Computed values

Within r²SCAN+rVV10, SrSe (space group R3m) is found to have an n-type DOS effective mass of 1.3 m_e, an effective density of states for electrons at T = 300 K of 3.8e+19 per cm³, an energy difference between the first and second conduction bands of 1.66 eV, a m_h* of 0.60 m_e, a DOS effective mass m*_DOS (holes) of 1.2 m_e and a N_v at 300 K of 3.2e+19 per cm³.
Within r²SCAN+rVV10, CdI2-type titanium ditelluride (remark: metallic, and in good metals electrons carry most of the heat) is found to have a κ_e at 300 K (Wiedemann–Franz, r2SCAN) of 8.3 W/(m·K), a K/G of 1.51, a longitudinal sound velocity of 3.08 km s⁻¹, a sound velocity v_T (shear mode) of 1.83 km s⁻¹, a Debye velocity of 2.02 km s⁻¹, a Debye temperature T_D of 200 K and a lower limit of lattice thermal conductivity of 0.41 W/(m·K).
La₂PdScO₆ (space group #12) was studied in r2SCAN meta-GGA, where its G-modulus equals 58.9 GPa, its Young's modulus (Y) equals 157 GPa, its ν equals 0.33, its D_calc equals 6.57 g/cm^3, its bulk modulus −V(∂P/∂V) equals 148 GPa and its elastic anisotropy (universal index) equals 0.60.
SnV₆O₁₂ (space group #148) was studied in r²SCAN+U, where its nearest-neighbour V–O distance equals 1.96 Å and its nearest-neighbour Sn–O distance equals 2.03 Å.
Within r²SCAN with spin–orbit coupling, wurtzite BeTe (space group P63mc) is found to have a r2SCAN E_g w/ SOC of 2.28 eV. In the lab, BeTe (F-43m) shows a band gap of 2.8 eV (indirect).
C₁₀H₁₂Ag₂N₂O₆S₈ (space group #14) was studied in r²SCAN+rVV10, where its formation energy equals -0.05 eV/atom.
Within r2SCAN meta-GGA, TaVSi₂As₂ (space group #99) is found to have an atomic volume of 15.2 Å³ per atom.
Within r2SCAN meta-GGA, thiospinel CoRh₂S₄ (space group #227) is found to have a principal component of the electric field gradient at the cobalt site of 0.00 ×10²¹ V/m², a principal component of the electric field gradient at the rhodium site of -4.09 ×10²¹ V/m², a η_Q(Rh) of 0.00, a principal component of the electric field gradient at the sulfur site of 0.51 ×10²¹ V/m², a η_Q(S) of 0.00 and a size of the S NMR quadrupolar coupling C_Q of 0.853 MHz.